DFT results

DFT (r2SCAN) predicts that triclinic Zr3CrMn8 (P1) has an average Bader charge of Zr of 1.20 e, an average Bader charge of Cr of 0.25 e and an average Bader charge of Mn of -0.48 e.

DFT (r2SCAN) predicts that tetragonal Ti5Mn4Pt (P4/mmm) has a bulk modulus B0 of 127 GPa.